1. Bi$_{2}$CuO$_{4}$ in I4/mmm, no. 139: HISS DOS within ~0.2 eV of E$_{F}$ 0.081 states/eV per atom
2. NiAgCu$_{5}$ in R3m, no. 160: DFT (PBEsol) DOS within ~0.2 eV of E$_{F}$ 0.456 states/eV per atom, spin polarization around the Fermi energy -12.44 %, maximum local spin moment 0.228 Bohr magnetons